DFT results

Formula & Space group & Method & Result \\
\hline
double perovskite Sr2ZnUO6 & - & r²SCAN & shear modulus 45.6 GPa; modulus of elasticity in tension 122 GPa; lateral contraction ratio ν 0.34; volumetric mass density 6.89 g cm⁻³; modulus of hydrostatic compression 127 GPa; universal elastic anisotropy index 0.30 \\
Ho6Co2Al & Immm & r²SCAN & cell volume per atom 23.8 Å3/atom \\
Li4Sc3PuSe8 & No. 166 & r²SCAN & E_hull 15 meV per atom; cohesion energy 4.41 eV atom⁻¹; volumetric mass density 4.99 g cm⁻³; SOC-corrected formation energy -1.793 eV atom⁻¹ \\
AgCrTiS4 & P2/m & r²SCAN shifted to the HSE06 gap & n∞ 3.54; high-frequency dielectric constant ε∞ 12.6; refractive index at 589 nm 3.34; static electronic birefringence 0.474; double refraction for 589 nm light 0.630; direct absorption edge (α = 1 μm⁻¹) 0.73 eV \\
Zr6CuAg & I4/mmm & r²SCAN & absorptive part of the interband relative permittivity at 3 eV 13; absorptive part of the interband relative permittivity at 5 eV 8.6 \\
YInTe2 & No. 160 & r²SCAN+rVV10 & cell volume per atom 33.7 Å3/atom \\
Li5Cu4P6 & No. 71 & r²SCAN & real part of the dielectric constant at a wavelength of 633 nm 4.3; absorptive part ε2 of the complex permittivity for 633 nm light 3.8 \\
C14H12Cl2N2O2Os & C2/c & r²SCAN + spin-orbit coupling & hole-band spin splitting 0.00 meV; valence-band spin-splitting strength αv 0.00 eV Å; SOC-induced conduction-band spin splitting 0.00 meV; SOC-induced spin-splitting parameter α (conduction band) 0.00 eV Å \\
Zn2FeTeO6 & No. 1 & r²SCAN+U & magnitude of the Fe spin magnetic moment with spin-orbit coupling 3.42 μ_B \\
PtAuZn & No. 10 & r²SCAN & avg. Im ε_inter for λ from 800 to 2500 nm 26 \\
La2Ir4AlSn3 & No. 115 & r²SCAN & orbital-resolved DOS at EF for La 5d (eV⁻¹ per La atom) 0.89; orbital-resolved DOS at EF for La 4f (eV⁻¹ per La atom) 0.11; orbital-resolved DOS at EF for Ir 5d (eV⁻¹ per Ir atom) 0.52; orbital-resolved DOS at EF for Al 3p (eV⁻¹ per Al atom) 0.65; orbital-resolved DOS at EF for Sn 5s (eV⁻¹ per Sn atom) 0.040; orbital-resolved DOS at EF for Sn 5p (eV⁻¹ per Sn atom) 0.44 \\
CaLa2RuC4 & No. 12 & r²SCAN & R(450 nm) 38 %; R(550 nm) 42 %; R(633 nm) 46 %; R(650 nm) 47 % \\
langasite Ba3Fe3NbSi2O14 & - & r²SCAN+U & incompressibility 91 GPa \\
NiPdGaAl & No. 216 & r²SCAN & mean Bader basin volume V_Bader of Ni 14.5 Å³; mean Bader basin volume V_Bader of Pd 19.5 Å³; mean Bader basin volume V_Bader of Ga 12.3 Å³; mean Bader basin volume V_Bader of Al 6.4 Å³ \\
Sc3Hf & No. 44 & r²SCAN & absorptive part of the interband relative permittivity at 0.5 eV 48; absorptive part of the interband relative permittivity at 0.75 eV 27; absorptive part of the interband relative permittivity at 1 eV 23; absorptive part of the interband relative permittivity at 1.25 eV 20; absorptive part of the interband relative permittivity at 1.5 eV 20; absorptive part of the interband relative permittivity at 2 eV 22 \\
C9H10N2S & No. 2 & r²SCAN+rVV10 shifted to the HSE06 gap & direct absorption edge (α = 1 μm⁻¹) 3.60 eV; theoretical absorption threshold measured from the band-gap energy 0.10 eV; direct absorption edge (α = 10 μm⁻¹) 4.08 eV; α_dir(589 nm) 0.00 per μm; theoretical maximum power conversion efficiency of a 0.5 μm thick solar cell from direct absorption 0.9 % \\
garnet-type Sr3Y2Ge3O12 & - & r²SCAN + spin-orbit coupling & Eg (r2SCAN+SOC) 3.89 eV \\
Y4Ru2Pd & No. 166 & r²SCAN & EFG Vzz (Ru) -0.13 ×10²¹ V/m²; (Vxx − Vyy)/Vzz at the Ru site 0.00; abs(CQ) for Ru 1.44 MHz; Ru NQR frequency ν_NQR (highest line) 0.433 MHz; EFG Vzz (Pd) 0.32 ×10²¹ V/m²; (Vxx − Vyy)/Vzz at the Pd site 0.00 \\
Tl2Ba2PbCu2O8 & No. 139 & r²SCAN & E_hull 54 meV per atom; cohesion energy 4.17 eV atom⁻¹; volumetric mass density 8.21 g cm⁻³; SOC-corrected formation energy -1.366 eV atom⁻¹ \\
Y3AgZn8 & No. 160 & r²SCAN & absorptive part of the interband relative permittivity at 3 eV 12; absorptive part of the interband relative permittivity at 5 eV 7.4 \\
Cs3Pm2SmTe6 & No. 12 & r²SCAN+rVV10 & n-type DOS effective mass 1.2 mₑ; effective conduction band density of states (300 K) 3.3e+19 per cm³; splitting between the lowest and second-lowest conduction bands 0.27 eV; effective hole mass 0.54 mₑ; valence-band density-of-states effective mass 1.1 mₑ; NV (300 K) 2.9e+19 per cm³ \\
K2InPuF8 & No. 119 & r²SCAN & E_hull 68 meV per atom; cohesion energy 4.52 eV atom⁻¹; volumetric mass density 5.38 g cm⁻³; SOC-corrected formation energy -3.306 eV atom⁻¹ \\
Ti4Nb2In2C & I4/mmm & r²SCAN & abs(CQ) for Nb 131 MHz; Nb NQR frequency ν_NQR (highest line) 21.8 MHz; EFG Vzz (In) 0.81 ×10²¹ V/m²; (Vxx − Vyy)/Vzz at the In site 0.00; abs(CQ) for In 15.2 MHz; In NQR frequency ν_NQR (highest line) 2.53 MHz \\
Sc12Cu5Bi & No. 71 & r²SCAN & mean Bader effective charge QB of Sc 1.10 e; mean Bader effective charge QB of Cu -2.22 e; mean Bader effective charge QB of Bi -2.13 e \\